Simulation summary

MACE-MPA-0+D3(BJ) (machine-learned potential) predicts that SnGeBi4Se8 [Cm] has a Hill-averaged shear modulus GH of 15.06 GPa, a VRH Young's modulus of 40.44 GPa and a Voigt-Reuss-Hill Poisson ratio ν_VRH of 0.343.
GGA-PBE gives the point defect S(Ni)⁰ in dwornikite (H2NiSO5) (36 atoms per supercell, pure elements as reference) a defect formation enthalpy ΔHf of 4.2 eV.
r²SCAN gives a TaW(100) slab [Cmmm] (8.1 Å thick film) an E_vac − EF of 4.0 eV.
GGA-PBE predicts that the point defect V(Si)⁰ (site 2 of 4) in Ti3IrSi4 [Pm] (32 atoms per supercell, pure elements as reference) has a defect formation enthalpy ΔHf of 1.2 eV.
PET-OMAD-S (machine-learned potential) predicts that Al2PAs [Pmc21] has an atomic volume of 22 Å³ per atom.
GGA-PBE predicts that a (10-10)-oriented surface of LuF3 (lutetium fluoride) [P-3m1] (10.1 Å thick film) has an ionisation energy of 9.0 eV.
PET-OMat-S (machine-learned potential) predicts that RhCo4 [I4/m] has a bulk modulus of 143 GPa.
GGA-PBE gives Pd6Si2Ge [P-6] a density of 9.567 g/cc, a mean NN distance of 2.501 Å, a unit-cell parameter a of 6.627 Å, a unit-cell parameter c of 3.501 Å, a mean bond length at the Si site for 9-fold coordination of 2.531 Å and a mean bond length at the Ge site for 9-fold coordination of 2.692 Å.